DFT results

Formula, Space group, Theory, Theoretical onset above band gap [eV], Onset of direct absorption at 10 per μm [eV], Direct absorption at 589 nm [per μm], Efficiency of an ideal solar cell 0.5 μm thick by direct absorption [%]
Mn2ZrWO8, Cmmm, r2SCAN+U shifted to the HSE06 gap, 0.30, 4.11, 0.00, 4.5
orthorhombic LiPdRhO4, "Imma, orthorhombic", r2SCAN shifted to the HSE06 gap, 0.20, 2.15, 6.0, 23.8
tetragonal Sr4Bi2O, "I4mm, tetragonal", r2SCAN+rVV10 shifted to the HSE06 gap, 0.18, 2.08, 11, 25.9
tetragonal Fr2KNbTe4, "I-42m, tetragonal", r2SCAN+rVV10 shifted to the HSE06 gap, 0.02, 2.30, 6.1, 25.2
monoclinic Na3PuBr7, "Cm, monoclinic", r2SCAN+rVV10 shifted to the HSE06 gap, 0.14, 3.88, 4.0, 23.3
monoclinic Rb2AgVBr6, "C2/m, monoclinic", r2SCAN+U+rVV10 shifted to the HSE06 gap, 0.02, 3.31, 1.1, 15.8
monoclinic Ba2CuBr6, "P2_1/c, monoclinic", r2SCAN+rVV10 shifted to the HSE06 gap, 0.20, 2.33, 0.00, 13.2
tetragonal LiSr2C3H, "P4/mbm, tetragonal", r2SCAN shifted to the HSE06 gap, 0.42, 2.71, 0.00, 11.9
ZnOs2O6, P42/mnm, r2SCAN shifted to the HSE06 gap, 0.00, 1.56, 28, 32.1
monoclinic CuFeCm2O6, "P2_1/c, monoclinic", r2SCAN+U shifted to the HSE06 gap, 0.24, 1.89, 38, 21.9
monoclinic Mg2Mn3VS8, "C2/m, monoclinic", r2SCAN shifted to the HSE06 gap, 0.21, 1.24, 22, 21.6
tetragonal Zr2Pd2GaBi, "I-42d, tetragonal", r2SCAN shifted to the HSE06 gap with spin–orbit coupling, 0.38, 1.40, 45, 15.3
NbVO4, I41/a, r2SCAN+U shifted to the HSE06 gap, 0.37, 3.51, 0.00, 5.6
tetragonal Cs5Au4I, "P4/mmm, tetragonal", r2SCAN shifted to the HSE06 gap with spin–orbit coupling, 0.41, 2.48, 1.8, 17.6
monoclinic Y3BiSe6, "P2_1/m, monoclinic", r2SCAN+rVV10 shifted to the HSE06 gap, 0.17, 2.80, 0.00, 15.2
orthorhombic ferrous chromite, "Cmcm, orthorhombic", r2SCAN+U shifted to the HSE06 gap, 0.63, 3.92, 0.00, 3.1
monoclinic Tl2Mg2US6, "C2/m, monoclinic", r2SCAN+rVV10 shifted to the HSE06 gap, 0.23, 2.75, 0.00, 14.3
orthorhombic Ca2MgBi2, "Ibam, orthorhombic", r2SCAN shifted to the HSE06 gap with spin–orbit coupling, 0.41, 1.81, 21, 18.9
monoclinic Na2Ni2MnO6, "C2/m, monoclinic", r2SCAN+U shifted to the HSE06 gap, 0.13, 3.60, 0.00, 11.2
triclinic AgMoF6, "P-1, triclinic", r2SCAN+U shifted to the HSE06 gap, 0.22, 2.65, 0.89, 17.9
tetragonal Ba2NpO2N2, "I4/mmm, tetragonal", r2SCAN shifted to the HSE06 gap, 0.00, 2.77, 8.5, 31.2
tetragonal Ba13Sn8Si6As22, "I-42m, tetragonal", r2SCAN+rVV10 shifted to the HSE06 gap, 0.24, 2.06, 12, 25.9
tetragonal Fr2WF6, "I4/mmm, tetragonal", r2SCAN+U shifted to the HSE06 gap, 4.41, 6.58, 0.00, 0.0
monoclinic LiSrPdF6, "C2, monoclinic", r2SCAN shifted to the HSE06 gap, 0.05, 5.76, 0.00, 3.4